First-principles data

## reaction HCOOH* → HCO* + OH* on Ru(0001) precovered with 1.3 dmbd per nm², 1.59 nm² cell, dmbd: 2,3-dimethylbutadiene
harmonic transition-state theory on RPBE//rev-vdW-DF2 results
remark: an adsorbed state may be short-lived
lg(k$_{rev}$/s⁻¹) at 300 °C, site-normalised, unit coverages: 6.9

## dissociation of adsorbed HCOOH into adsorbed CHOH and O on CH$_{2}$CHCH$_{2}$-precovered Rh(211) (2.8 CH$_{2}$CHCH$_{2}$ per nm²), lateral cell area: 1.07 nm²
harmonic transition-state theory on rev-vdW-DF2 results
remark: this method missed its lab check on clean surfaces' barriers; the layer rearranges into a higher form than its reference, and a lower one may exist; the barrier may be too high, as the path starts above the reactants' lowest state
lg(k$_{rev}$/s⁻¹) at 300 °C, site-normalised, unit coverages: 4.8

## step Si$_{2}$H$_{6}$* + Cl* -> SiH$_{3}$SiH$_{2}$* + HCl* over Ni/Si-terminated NiSi(010), axes b < a < c
harmonic transition-state theory on RPBE//rev-vdW-DF2 results
remark: the barrier may be far too high, as the path may not begin at the reactant's lowest pose
lg(k$_{rev}$/s⁻¹) at 300 °C, site-normalised, unit coverages: 8.8

## surface reaction Al(CH$_{3}$CH(CH$_{2}$)CH$_{3}$)3Cl(ads) + RuCl(CO)$_{3}$(ads) → Al(CH$_{3}$CH(CH$_{2}$)CH$_{3}$)2Cl(ads) + Ru(CH$_{3}$CH(CH$_{2}$)CH$_{3}$)Cl(CO)$_{3}$(ads) on RuAl(110) with Al/Ru termination
harmonic transition-state theory on RPBE//rev-vdW-DF2 results
remark: a ligand is bound by another atom than usual; a much lower path may exist
lg(k$_{rev}$/s⁻¹) at 300 °C, site-normalised, unit coverages: -9.0

## SiH$_{4}$* → SiH$_{3}$* + H* step on Co/Si-terminated CoSi(100) carrying 0.6 preadsorbed 1,4-diisopropyl-1,4-diazabutadiene (iPr-dad) ligands per nm², 1.56 nm² cell, iPr-dad: 1,4-diisopropyl-1,4-diazabutadiene
harmonic transition-state theory on r²SCAN+rVV10//rev-vdW-DF2 results
remark: the same calculation in rev-vdW-DF2 missed its lab check on clean surfaces' barriers; the energy of spin polarization is rev-vdW-DF2's; the saddle has no imaginary mode on a rigid slab; the saddle is mainly another motion than the bond's breaking; the slab's lower magnetic state isn't used
lg(k$_{rev}$/s⁻¹) at 300 °C, site-normalised, unit coverages: 5.6

## surface reaction SiHI$_{2}$(a) → SiHI(a) + I(a) on the Si termination of HfSi(210) (unit cell axes b < c < a)
harmonic transition-state theory on r²SCAN+rVV10//rev-vdW-DF2 results
remark: the same calculation in rev-vdW-DF2 missed its lab check on barriers
lg(k$_{rev}$/s⁻¹) at 300 °C, site-normalised, unit coverages: 9.0

## adsorbed CuCl splitting into Cu* and Cl* on the Al-terminated θ-CuAl$_{2}$ (001) facet precovered with 6.2 C$_{2}$H$_{5}$ per nm², lateral cell area: 1.46 nm²
harmonic transition-state theory on optB88-vdW//rev-vdW-DF2 results
remark: the same calculation in rev-vdW-DF2 missed its lab check on clean surfaces' barriers; the surface itself rearranges; the layer rearranges into a lower form than its reference; an adsorbed atom has sunk below the surface; the layer has a lower arrangement that the search missed
lg(k$_{rev}$/s⁻¹) at 300 °C, site-normalised, unit coverages: 1.3

## the reaction TaH2(NH2)Cp2* → TaH(NH2)Cp2* + H* on N-terminated ε-TaN(10-11)
harmonic transition-state theory on rev-vdW-DF2 results
remark: this method missed its lab check on barriers; an adsorbate's ring lies on the surface, and has nearly left its metal; an H atom lies under the surface at this top, so a lower path may exist
lg(k$_{rev}$/s⁻¹) at 300 °C, site-normalised, unit coverages: 0.7

## the reaction SiICH2CHCH2* → CH2CHCH2* + SiI* on Co/Si-terminated CoSi2(110)
harmonic transition-state theory on rev-vdW-DF2 results
remark: this method missed its lab check on barriers
lg(k$_{rev}$/s⁻¹) at 300 °C, site-normalised, unit coverages: 4.2

## SiH$_{4}$* dissociation into SiH$_{3}$* and H* on Si-terminated Mo$_{3}$Si(110) with 17.7 preadsorbed F atoms per nm², lateral cell area: 1.35 nm²
harmonic transition-state theory on rev-vdW-DF2 results
remark: this method missed its lab check on clean surfaces' barriers; the surface itself rearranges; the layer rearranges into a higher form than its reference, and a lower one may exist; the barrier may be too high, as the path starts above the reactants' lowest state
lg(k$_{rev}$/s⁻¹) at 300 °C, site-normalised, unit coverages: 7.8

## the reaction Ir(cod)(Cp)* + O* → Ir(cyclo[CCHCHCHCH])(cod)* + OH* on Ir(100), cod: 1,5-cyclooctadiene
harmonic transition-state theory on RPBE//rev-vdW-DF2 results
remark: an adsorbate's ring lies on the surface, and has nearly left its metal
lg(k$_{rev}$/s⁻¹) at 300 °C, site-normalised, unit coverages: -15.2

## HCOOH(a) → HCO(a) + OH(a) on Mo(110) precovered with 7.1 × 10¹⁴ CO/cm², lateral cell area: 1.12 nm²
harmonic transition-state theory on rev-vdW-DF2 results
remark: this method missed its lab check on clean surfaces' barriers; the layer rearranges into a higher form than its reference, and a lower one may exist
lg(k$_{rev}$/s⁻¹) at 300 °C, site-normalised, unit coverages: -2.0

## SiH$_{4}$* dissociation into SiH$_{3}$* and H* on the Si-terminated (112) surface of tetragonal WSi$_{2}$ with 16.9 preadsorbed F atoms per nm², lateral cell area: 1.24 nm²
harmonic transition-state theory on rev-vdW-DF2 results
remark: this method missed its lab check on clean surfaces' barriers; the surface itself rearranges; the layer rearranges into a lower form than its reference; the layer rearranges into a higher form than its reference, and a lower one may exist; the layer has a lower arrangement that the search missed; may include a further rebuilding of the surface
lg(k$_{rev}$/s⁻¹) at 300 °C, site-normalised, unit coverages: -0.2

## reaction Ti(N(CH3)2)2Cl2* → Ti(CH3NCH2)(N(CH3)2)Cl2* + H* on Si-terminated C49-TiSi2(021) (axes a < c < b)
harmonic transition-state theory on RPBE//rev-vdW-DF2 results
remark: the barrier may be too low, as DFT didn't follow the whole path
lg(k$_{rev}$/s⁻¹) at 300 °C, site-normalised, unit coverages: 4.9
log10 of the fraction of gas-phase collisions with the surface that lead to reaction at 300 °C: -20.0

## cyclo[C(CH$_{3}$)(SiCl$_{3}$)CHCHCHCH]* dissociating to (MeCp)* + SiCl$_{3}$* on the silicon-terminated ZrSi$_{2}$(021) surface (axes c < a < b)
harmonic transition-state theory on RPBE//rev-vdW-DF2 results
remark: further bonds break past the saddle
lg(k$_{rev}$/s⁻¹) at 300 °C, site-normalised, unit coverages: -4.7
log10 of the fraction of gas-phase collisions with the surface that lead to reaction at 300 °C: -17.7

## SiH$_{2}$Cl$_{2}$* dissociation into SiHCl$_{2}$* and H* on Si-terminated NbSi$_{2}$(10$\bar{1}$2) with 6.5 preadsorbed Br atoms per nm², lateral cell area: 1.53 nm²
harmonic transition-state theory on r²SCAN+rVV10//rev-vdW-DF2 results
remark: the same calculation in rev-vdW-DF2 missed its lab check on clean surfaces' barriers; the surface itself rearranges; the layer rearranges into a higher form than its reference, and a lower one may exist
lg(k$_{rev}$/s⁻¹) at 300 °C, site-normalised, unit coverages: 5.5
log10(s$_{r}$) at 300 °C, with s$_{r}$ the reactive sticking coefficient without blocking by the layer: -12.5